a free-standing (112) film of 8 cation layers cut from tetragonal (P42/nmc) ZrO2, indexed on a 3.6 × 3.6 × 5.2 Å cell, with 1 × (O added as a peroxide) on each face per 37 Å² cell | r2SCAN+rVV10 (remark: the same calculation in HSE06 missed its lab check; the k-mesh can miss a band edge) | IE from the bulk valence band edge (two-face mean): 7.46 eV